Calculated properties

Formula & Space group & Theory & net spin moment [μB/atom] \\
\hline
MoTiCa$_{2}$O$_{6}$ & P2$_{1}$/c, monoclinic & r2SCAN+U & 0.00 \\